When Al(dmap)Cl2 adsorbed on Al-terminated θ-CuAl2(001) (dmap: 1-dimethylamino-2-propoxide) is calculated with r2SCAN+rVV10//rev-vdW-DF2 (remark: the same calculation in rev-vdW-DF2 missed its lab check), the adsorption energy (negative if bound) is -1.89 eV and the formation energy (against Al(s), CH4(g), H2O(g), NH3(g), HCl(g) and H2(g)) is -1.05 eV.

We ran HSE06//r2SCAN+rVV10 on AlN(10$\bar{1}$0), initially unterminated, after 1.1 N/nm² were exchanged for 3 F each (0.93 nm² slab cell) and found that its highest occupied level of the slab's upper half (relative to vacuum) is -7.56 eV and its lowest unoccupied level of the slab's upper half (relative to vacuum) is -3.04 eV.

When the neutral complex [Ta(SO$_4$)$_2$(OH)(H$_2$O)$_3$] in water (dodecahedral, singlet, ligand bound by 4 sulfuryl O; ligand, in any protonation state: sulfate) is calculated with ωB97M-V/SMD//B3LYP-D4 with 12 explicit outer waters, the total intrinsic atomic orbital charge on the outer waters is 0.53 e.

We ran rev-vdW-DF2//r2SCAN+rVV10 on the reaction [C4H11N]* + MoCl5 → [C4H11N]·MoCl5 at a full inhibitor layer of butylamine (bound by BuNH2 → C4H11N*; 1.7 per nm²) on a-Si$_3$N$_4$ slab terminated by NH$_2$ (4.3 nm⁻²) and NH (4.3 nm⁻²) (in-plane cell area 1.16 nm²) (remark: not checked against measurements; an unconfirmed saddle; its edge-sharing tetrahedra may be unusually reactive; one patch of a glass that a learned potential made; the slab has a lower form) and found that its transition-state energy (relative to the separated reactants) is -0.82 eV and its activation barrier (from the adsorbed state) is 1.16 eV.

We ran optB86b-vdW on r2SCAN geometries on Ru migration by the vacancy mechanism in Ta2AlC [P63/mmc] (on Al's site, paired with a vacancy of Al) (remark: the same calculation in r2SCAN missed its lab check; diffusion in real samples may be far faster) and found that its activation energy of diffusion with equilibrium vacancies (against bulk Al) is 3.86 eV.

When the reaction Ga(C2H5)* + 2 F* → Ga vacancy + GaF2(C2H5)(g) at a top Ga atom (originally bonded to 3 F and 2 O) on surface-fluorinated β-Ga$_2$O$_3$(010), 11.6 F nm⁻² (1.37 nm² slab cell) is calculated with ωB97M-V//r2SCAN+rVV10 (remark: not checked against measurements; the surface is metastable, as it has a lower form), the desorption energy of the etch product is 4.44 eV.

When NH on the mixed aluminum/iridium-terminated IrAl (110) surface is calculated with RPBE//rev-vdW-DF2 (remark: the same calculation in rev-vdW-DF2 missed its lab check), the formation energy (against NH3(g) and H2(g)) is 0.40 eV.

When a full inhibitor layer of CF3COOH (bound by CF3COOH → C2O2F3* + ½ H2) on bare Cu(111) slab (A = 1.48 nm², θ = 6.1 molecules nm⁻²) is calculated with r2SCAN+rVV10, the work function is 6.32 eV.

When a free-standing 1.19 nm thick (111) film of ZrN [Fm-3m] (9 atomic layers, both faces Zr-terminated) is calculated with RPBE on rescaled r2SCAN geometries, the largest atomic magnetic moment is 0.33 μB, the lowest atomic magnetic moment (negative if opposed to the largest) is -0.04 μB and the net sum of the atomic magnetic moments (per 9-atom cell) is 0.66 μB.

We ran ωB97M-V//ωB97X-D3(BJ) on the gas-phase dissociation SiMe(NMe2)3⁺ → SiMe(NMe2)2⁺ + NMe2 (remark: not checked against measurements) and found that its dissociation energy at 0 K is 1.99 eV.

When Pt7Cu [Fm-3m] (r2SCAN structure) is calculated with r2SCAN + Boltzmann transport with a constant mean free path (remark: not checked against measurements), the transverse orbital magnetoresistance Δρ/ρ (averaged over three axes, with field times mean free path at 100 T nm) is 4.5 %, the transverse orbital magnetoresistance Δρ/ρ (averaged over three axes, with field times mean free path at 1000 T nm) is 66 %, the longitudinal orbital magnetoresistance Δρ/ρ (averaged over three axes, with field times mean free path at 100 T nm) is 3.1 % and the longitudinal orbital magnetoresistance Δρ/ρ (averaged over three axes, with field times mean free path at 1000 T nm) is 43 %.

We ran ωB97M-V/SMD//B3LYP-D4 on the aqueous cleavage of the Si-N bond of SiH(NH2)2-NHSiH3 (a cluster model of hydrogen-rich nitride or polysilazane) by HF (3 further explicit waters, etchant at 1 mol/L, associative path) (remark: this method missed its lab check) and found that its Gibbs energy of the reactant complex relative to the separated reactants (25 °C) is 8.9 kJ/mol, its Gibbs energy of the first transition state relative to the separated reactants (Si-F forms, 25 °C) is 12.3 kJ/mol, its Gibbs energy of the first intermediate relative to the separated reactants (adduct, 25 °C) is -50.3 kJ/mol, its Gibbs energy of the second intermediate relative to the separated reactants (adduct, 25 °C) is -0.9 kJ/mol, its Gibbs energy of the third transition state relative to the separated reactants (Si-O forms and H transfer, 25 °C) is 15.4 kJ/mol and its Gibbs energy of the third intermediate relative to the separated reactants (adduct, 25 °C) is -63.6 kJ/mol.

When the (H$_{\mathrm{i}}$–v$_{\mathrm{Si}}$) defect complex in quartz (silicon(IV) oxide) [P3$_2$21] (charge 0, spin 1/2, about C1 symmetry, nucleus: O with 1 O at 1.33 Å, part of the defect and with the most spin) is calculated with HSE06 hybrid DFT, the net p spin on the atom (in its PAW sphere) is 0.599 electrons.

When an O vacancy in amorphous In-Ga-Zn oxide (In:Ga:Zn = 2:1:1) (mean over samples) is calculated with HSE06 + transition-state theory with r2SCAN prefactors (remark: a learned potential made the glass; not checked against measurements), the log10 of the defect's diffusivity in cm²/s (charge +2, at 100 °C) is -18.9, the log10 of the defect's diffusivity in cm²/s (charge +2, at 200 °C) is -15.2, the log10 of the defect's diffusivity in cm²/s (charge +2, at 300 °C) is -12.9 and the log10 of the defect's diffusivity in cm²/s (charge +2, at 400 °C) is -11.2.

We ran r2SCAN+rVV10 on the etch step *NbBr3 + *Br → NbBr4(g) (the Nb is an adatom, and takes Br from the terrace) on Nb(110) bearing 3.3 terrace Br per nm² (1.23 nm² slab cell) (remark: not checked against measurements; other bonds change too; the open-shell product is less sure) and found that its reaction energy (to the separated products) is 6.38 eV, its desorption energy of the gaseous product is 5.99 eV and its desorption energy of the gaseous product (from its lowest adsorbed form found) is 6.27 eV.

We ran ωB97M-V//ωB97X-D3(BJ) on gaseous CH3CHN (remark: not checked against measurements) and found that its adiabatic electron affinity is 0.57 eV.